Calculated properties

Calculations on a neutral S vacancy defect (Vac_S) in Sr₄NaSiS₄ [P4̄2₁m, tetragonal] (S-rich conditions) with r²SCAN yield a defect formation enthalpy ΔH_f of 5.00 eV.
With r2SCAN+U, we obtain for a neutral Ni vacancy in NiSb2O4 [P42/mbc] (Ni-rich) a defect formation enthalpy ΔH_f of 4.68 eV.
With r2SCAN+U, we obtain for a neutral O vacancy in Sr2FeTiO6 [P4/mmm] (O-rich) a defect formation enthalpy ΔH_f of 0.82 eV.
Calculations on a neutral Zr vacancy defect (Vac_Zr) in BiPdZr [F4̄3m, cubic] (Zr-rich conditions) with r²SCAN yield a defect formation enthalpy ΔH_f of -1.40 eV.
Calculations on a neutral O vacancy defect (Vac_O) in RuTiLa₂O₆ [P2₁/c, monoclinic] (O-rich conditions) with r²SCAN yield a defect formation enthalpy ΔH_f of 5.03 eV.
Calculations on a neutral O vacancy defect (Vac_O) in TaPdBaRbO₆ [F4̄3m, cubic] (O-rich conditions) with r2SCAN+rVV10 yield a defect formation enthalpy ΔH_f of 2.13 eV.
With r2SCAN+rVV10, we obtain for a neutral Ge vacancy defect (Vac_Ge) in ZnAg₂GeSe₄ [I4̄2m, tetragonal] (Ge-rich conditions) a defect formation enthalpy ΔH_f of 2.79 eV.
Calculations on a neutral O vacancy in RaTaO3 [Pm-3m] (O-rich) with r²SCAN yield a defect formation enthalpy ΔH_f of 6.99 eV.
With r²SCAN, we obtain for a neutral Al vacancy defect (Vac_Al) in Al₃₂AsP₃₁ [Pm, monoclinic] (Al-rich conditions) a defect formation enthalpy ΔH_f of 2.20 eV.
With r2SCAN+rVV10, we obtain for a neutral Pr vacancy in Pr2Br5 [P21/m] (Pr-rich) a defect formation enthalpy ΔH_f of 2.43 eV.
With r²SCAN, we obtain for a neutral Se vacancy in Sr3Si4Se [Pnma] (Se-rich) a defect formation enthalpy ΔH_f of 4.55 eV.
Calculations on a neutral Mo vacancy defect (Vac_Mo) in ordered W₀.₈₇₅Mo₀.₁₂₅Se₂ [P6̄m2, hexagonal] (Mo-rich conditions) with r2SCAN+rVV10 yield a defect formation enthalpy ΔH_f of 5.80 eV.
Calculations on a neutral N vacancy in PdTi39N40 [I4] (N-rich) with r²SCAN yield a defect formation enthalpy ΔH_f of -3.47 eV.
With r²SCAN, we obtain for a neutral Ge vacancy defect (Vac_Ge) in Ca₁₅Ge₇Si₂O₃₂ [P1, triclinic] (Ge-rich conditions) a defect formation enthalpy ΔH_f of 0.48 eV.
With r²SCAN, we obtain for a neutral Ca vacancy defect (Vac_Ca) in SnIr₂Ca₂ [C2/c, monoclinic] (Ca-rich conditions) a defect formation enthalpy ΔH_f of 3.52 eV.
Calculations on a neutral O vacancy defect (Vac_O) in Th₂Al₈La₅SrO₂₄ [P4̄m2, tetragonal] (O-rich conditions) with r²SCAN yield a defect formation enthalpy ΔH_f of 6.73 eV.
With r²SCAN, we obtain for a neutral Al vacancy in Hf3Al3C [Fd-3m] (Al-rich) a defect formation enthalpy ΔH_f of 1.72 eV.
With r²SCAN, we obtain for a neutral O vacancy defect (Vac_O) in In₂Ba₃O₆ [I4/mmm, tetragonal] (O-rich conditions) a defect formation enthalpy ΔH_f of 3.78 eV.
Calculations on a neutral O vacancy defect (Vac_O) in WFe₂MgSr₆O₁₄ [P4, tetragonal] (O-rich conditions) with r2SCAN+U yield a defect formation enthalpy ΔH_f of 1.03 eV.
With r²SCAN, we obtain for a neutral O vacancy defect (Vac_O) in alpha-AlNaO₂ (O-rich conditions) a defect formation enthalpy ΔH_f of 7.33 eV.
Calculations on a neutral N vacancy in Li7MgScHf6N12 [C2] (N-rich) with r²SCAN yield a defect formation enthalpy ΔH_f of 4.08 eV.
Calculations on a neutral O vacancy defect (Vac_O) in Zn₃As₂O₈ [P2₁/c, monoclinic] (O-rich conditions) with r²SCAN yield a defect formation enthalpy ΔH_f of 2.54 eV.
Calculations on a neutral O vacancy defect (Vac_O) in Co₃Sb₄O₆F₆ [R3, rhombohedral] (O-rich conditions) with r2SCAN+U yield a defect formation enthalpy ΔH_f of 3.80 eV.
Calculations on a neutral O vacancy defect (Vac_O) in W₃Al₂Li₂TeO₁₆ [P2, monoclinic] (O-rich conditions) with r²SCAN yield a defect formation enthalpy ΔH_f of 2.10 eV.
With r2SCAN+rVV10, we obtain for a neutral Se vacancy defect (Vac_Se) in Sn₂Sr₃Se₅ [P1̄, triclinic] (Se-rich conditions) a defect formation enthalpy ΔH_f of 3.29 eV.
With r²SCAN, we obtain for a neutral O vacancy in Zn2As2O7 [C2/c] (O-rich) a defect formation enthalpy ΔH_f of 2.14 eV.
Calculations on a neutral O vacancy defect (Vac_O) in Nb₈Mn₃O₁₆ [P1̄, triclinic] (O-rich conditions) with r²SCAN yield a defect formation enthalpy ΔH_f of 5.47 eV.
Calculations on a neutral Li vacancy defect (Vac_Li) in Ag₂₄Li₈Po₅ [P3̄, trigonal] (Li-rich conditions) with r²SCAN yield a defect formation enthalpy ΔH_f of 1.49 eV.
Calculations on a neutral Pt vacancy defect (Vac_Pt) in Au₈Pt₇Ba₃ [Cmmm, orthorhombic] (Pt-rich conditions) with r²SCAN yield a defect formation enthalpy ΔH_f of 1.10 eV.
Calculations on a neutral In vacancy defect (Vac_In) in AlInRhZr₇ [P4/mmm, tetragonal] (In-rich conditions) with GGA-PBEsol yield a defect formation enthalpy ΔH_f of 3.77 eV.
Calculations on a neutral S vacancy defect (Vac_S) in Sr₄KSiS₄ [Pban, orthorhombic] (S-rich conditions) with r²SCAN yield a defect formation enthalpy ΔH_f of 5.19 eV.
With r²SCAN, we obtain for a neutral O vacancy in Ba2ZnTaO6 [Fm-3m] (O-rich) a defect formation enthalpy ΔH_f of -0.26 eV.